crystal & space group & system & method & remark & result & measured \\
\hline
Pb3SeTe2 & P-1 & neutral Te_{i} center, 24-atom cell & optB88-vdW & - & theoretical largest E_g near the Fermi energy 0.226 eV; theoretical HOMO-LUMO energy gap ΔE_HL 0.226 eV & - \\
hexagonal GeSb4Te7 & P-3m1 & Y substituting for Sb (site 1 of 2), 1 in 12 & HISS+SOC & - & theoretical largest E_g near the Fermi energy 0.309 eV; theoretical HOMO-LUMO energy gap ΔE_HL 0.309 eV & GeSb4Te7 (amorphous): optical gap 0.5 eV (film, optical transmission) \\
MgCdZn6O8 & Pm & neutral Cd interstitial, 32-atom cell & DD-r2SCANH & doubtful & theoretical largest E_g near the Fermi energy 1.530 eV & - \\
In2PAs & P1 & neutral In vacancy (site 4 of 4), 32-atom cell & DFT-HSE06 & - & theoretical largest E_g near the Fermi energy 0.761 eV; theoretical HOMO-LUMO energy gap ΔE_HL 0.000 eV & - \\